Within r²SCAN+rVV10, the reaction Co(CO)3(NO) → Co(CO)2(NO)* + CO at a full inhibitor layer of (dimethylamino)trimethylsilane (bound by SiMe3(NMe2) + H* → SiC3H9* + C2H7N; 2.8 per nm²), less one molecule per cell, on a-SiO2 (4.1 OH/nm²) (supercell area of 1.45 nm²) (remark: not checked against measurements; one patch of a glass that a learned potential made; the slab has a lower form) is found to have a reaction energy (from the separated reactants to the adsorbed products) of 0.91 eV and a reaction energy (from the separated reactants to the separated products) of 1.02 eV.